Calculations on Cu2BaO2 (I41/amd, No. 141) with r2SCAN+rVV10 yield a theoretical band gap of 1.62 eV.